Computed values

BaCo₃NiO₈ (space group R3̄m), Ir atom occupying a Ni lattice site (IrNi), 1/4 substitution / HSE06 / calculated largest Eg near the Fermi energy 0.814 eV / M_tot per cell 5 Bohr magnetons / largest on-site spin moment 0.839 Bohr magnetons
Pd2TeSe2S (space group P21), (100) surface, 6.1 Å film / PBEsol / average nearest-neighbor distance 2.365 Å / film thickness measured between the outermost atomic centers 5.029 Å / separation of the closest pair of atoms 2.294 Å
zincblende InSb (space group F4̄3m), Pd atom occupying an In lattice site (PdIn), 1/16 substitution / r²SCAN (remark: doubtful) / M_tot per cell 0.001 Bohr magnetons / largest on-site spin moment 0.000 Bohr magnetons
In6AlP2As5 (space group R3m), Si substituting for As (site 5 of 5), 20% Si / PBEsol / calculated electronic gap between occupied and empty levels 0.000 eV
Y₂Hf₂N₃ (space group C2/m), (001) slab, 16.4 Å thick film / r²SCAN / average nearest-neighbor distance 2.228 Å / film thickness measured between the outermost atomic centers 14.57 Å / separation of the closest pair of atoms 2.045 Å
Pt3In7 (space group Im-3m), V substituting for In (4-fold site), 1 in 28 / LDA / D(E) averaged from about 0.4 eV below to about 0.4 eV above EF 0.375 states/eV per atom / spin polarization near the Fermi level 25.01 % / largest on-site spin moment 2.760 Bohr magnetons
ZrTi2VN4 (space group F222), neutral H interstitial, 32-atom cell, from the pure elements / PBEsol / formation enthalpy 1.7 eV
LaIrGe (space group P213), (001) surface, 6.5 Å film / r²SCAN / E_surf 1.3 J/m2
ZrPtSe₂Te₂ (space group Cm), two-dimensional crystal, 2 monolayers / HSEsol (remark: doubtful) / CBM depth below vacuum 4.9 eV
Sr₂AuAl₇ (space group P4mm) / OFR2 / D(E) averaged from about 0.4 eV below to about 0.4 eV above EF 0.302 states/eV per atom
TaNbRh₆Co₆Al₂ (space group Imm2) / SOGGA11 (remark: doubtful: it includes the strain energy of another functional's geometry) / alloy formation enthalpy from the Amm2 parent compounds TaRh₃Co₃Al and NbRh₃Co₃Al 0.054 meV/atom
Cu2InAlS4 (space group I-42m), Pb substituting for Cu, 1 in 8 / PET-OMAD-S (machine-learned potential) / substitution energy 1.6 eV
double perovskite Ba₂CoReO₆, Cd atom occupying a Co lattice site (CdCo), 1/4 substitution / PBEsol (remark: not the ground state; doubtful) / substitution energy 0.2 eV
BaPbTi₂O₆ (space group Amm2), neutral Ti monovacancy (VTi), cell size N_atoms = 30 / HSE06 / calculated electronic gap between occupied and empty levels 1.308 eV
La3In4Ge (space group I4/mcm), neutral Ge vacancy, 32-atom cell, from the pure elements / optPBE-vdW (remark: doubtful: it includes the strain energy of another functional's geometry) / formation enthalpy 1.4 eV
NaFeGe2O6 (space group C2/c) / r²SCAN (remark: not the ground state) / net magnetization 0.5 μB/atom